Computed values

Compound  Space group  Case  Method  Remark  Result
CuMnO2  C2/m  Cd substituting for Mn, 1 in 9  r2SCAN  not the ground state  density of states N(E) averaged over approximately EF ± 0.4 eV 0.176 states/eV per atom; spin polarization around the Fermi energy 99.36 %; cell spin magnetic moment 31 Bohr magnetons; largest atomic spin magnetic moment 3.365 Bohr magnetons
trigonal ordered Sn0.25Ge0.75  P3m1, no. 156  -  PBEsol  -  density of states N(E) averaged over approximately EF ± 0.4 eV 0.116 states/eV per atom; highest zone-center phonon frequency of the computed cell 266.6 cm-1